DFT results

formula	space group	case	functional	formation energy [eV]
La4NiMnTi2O12	P-1	neutral Ti vacancy, Ti-rich	r²SCAN+U	7.34
Cu2CoB2O6	P21/c	neutral O vacancy, O-rich	r²SCAN+U	3.46
Li2IrIn	F-43m	V_{In}[0] center, In-rich	DFT (PBEsol)	2.06
In2SeS2	I41md	V_{S}[0] center, S-rich	r2SCAN meta-GGA	2.08
LaCdO	P4/nmm	V_{O}[0] center, O-rich	r2SCAN meta-GGA	6.43
Sc2Zr3N4	C2/m	V_{N}[0] center, N-rich	r2SCAN meta-GGA	4.38
CrRh5	C2/m	neutral Rh vacancy, Rh-rich	r2SCAN meta-GGA	1.75
Ti5VIr6	Immm	Vac_{Ti}[0] center, Ti-rich	r2SCAN meta-GGA	3.10
Sn3SbSe6	P21/m	neutral Se vacancy, Se-rich	r²SCAN+rVV10	0.54
SrAu2Ge2	I4/mmm	neutral Sr vacancy, Sr-rich	r2SCAN meta-GGA	3.77
nickel(II) selenate	Cmcm	V_{Ni}[0] center, Ni-rich	r²SCAN+U	6.10
Al2SiSe	I-42d	V_{Al}[0] center, Al-rich	r2SCAN meta-GGA	2.57
Sc5As4S	Immm	V_{S}[0] center, S-rich	r2SCAN meta-GGA	4.72
ZnSn2O5	Cmcm	V_{Zn}[0] center, Zn-rich	r2SCAN meta-GGA	5.58
AgZn2O(BO3)	P1	V_{O}[0] center, O-rich	r²SCAN+rVV10	2.36
La4Ti9Si4O30	C2/m	V_{O}[0] center, O-rich	r2SCAN meta-GGA	5.58
CuAlGeSe4	I-4	V_{Se}[0] center, Se-rich	r2SCAN meta-GGA	2.31
calcium scandium oxide	Pnma	V_{O}[0] center, O-rich	r2SCAN meta-GGA	7.10
Y4Co4Ga	C2/m	V_{Y}[0] center, Y-rich	r2SCAN meta-GGA	2.59
gamma-calcium orthosilicate	-	V_{O}[0] center, O-rich	r2SCAN meta-GGA	6.36
BiCuTe2	Pnma	V_{Te}[0] center, Te-rich	r²SCAN+rVV10	2.03
LiNdS2	P21/c	V_{S}[0] center, S-rich	r²SCAN+rVV10	4.60
half-Heusler zirconium nickel stannide	F-43m	V_{Ni}[0] center, Ni-rich	r2SCAN meta-GGA	2.07
CaAg2Al3	P6/mmm	neutral Ca vacancy, Ca-rich	r2SCAN meta-GGA	3.13